Crystal, Symmetry, Case, Functional, Remark, Residual electrical resistivity [μΩ cm], Concentration-normalised residual resistivity of the defects [μΩ cm per % of sites]
Rh, Fm-3m, "randomly placed I atoms on Rh sites, 5.8 per 100 lattice sites, atoms at rest, averaged over directions", PBEsol + Kubo-Greenwood, -, 24.8, 4.3
AlRh, Pm-3m, "randomly placed Ni atoms on Rh sites, 2.8 per 100 lattice sites, or 6% of the Rh sites, atoms at rest, averaged over directions", LDA + Kubo-Greenwood on PBEsol geometries, the extrapolation to zero broadening is over 20% unsure, 12.9, 4.6
Ta, Im-3m, "randomly placed Ni atoms on Ta sites, 12.0 per 100 lattice sites, atoms at rest, averaged over directions", LDA + Kubo-Greenwood on PBEsol geometries, -, 47.9, 4.0
W, Im-3m, "randomly placed I atoms on W sites, 6.0 per 100 lattice sites, atoms at rest, averaged over directions", LDA + Kubo-Greenwood on PBEsol geometries, "spin-orbit coupling, which is left out, would probably raise it", 58.0, 9.7
Mo, Im-3m, "randomly placed Rh atoms on Mo sites, 3.0 per 100 lattice sites, atoms at rest, averaged over directions", r2SCAN + Kubo-Greenwood on PBEsol geometries, -, 15.3, 5.1
Al2Cu, I4/mcm, "randomly placed Hf atoms on Al sites, 2.9 per 100 lattice sites, or 4% of the Al sites, atoms at rest, averaged over directions", LDA + Kubo-Greenwood on PBEsol geometries, many defects may have changed form on relaxing, 28.1, 9.8
Ni5Al3, Cmmm, "randomly placed Ni atoms on Al sites, 6.2 per 100 lattice sites, or 17% of the Al sites, begun with parallel moments, atoms at rest, averaged over directions, two spin channels in parallel", r2SCAN + Kubo-Greenwood on PBEsol geometries, the extrapolation to zero broadening is over 20% unsure; spin mixing could raise it; this functional tends to overestimate metals' moments, 62.2, 10
Ru, P6_3/mmc, "randomly placed V atoms on Ru sites, 12.0 per 100 lattice sites, atoms at rest, averaged over directions", r2SCAN + Kubo-Greenwood on PBEsol geometries, -, 28.3, 2.4
AlRu, Pm-3m, "randomly placed Al vacancies, 11.8 per 100 lattice sites, or 24% of the Al sites, begun with parallel moments, atoms at rest, averaged over directions, two spin channels in parallel", PBEsol + Kubo-Greenwood, spin mixing could raise it; relaxed without spin, 75.5, 6.4
Al, Fm-3m, "randomly placed Ru atoms on Al sites, 2.9 per 100 lattice sites, atoms at rest, averaged over directions", LDA + Kubo-Greenwood on PBEsol geometries, -, 14.1, 4.9